Calculated properties

Ag2HgSiS2Se2 [C2, no. 5] | PET-OMat-S (machine-learned potential) | E_form -0.29 eV/atom